Calculated properties

| compound | symmetry | system | method | surface energy σ [J m⁻²] |
|---|---|---|---|---|
| Ge2TeO6(10-11) surface | P-31m | - | r²SCAN | 0.52 |
| MnCoAs | F-43m | (331) surface | r²SCAN | 1.60 |
| PrNd3 | I4/mmm | (100) surface | r²SCAN | 0.84 |
| TlRb2CsAt4(11-26) surface | R-3m | - | r²SCAN+rVV10 | 0.25 |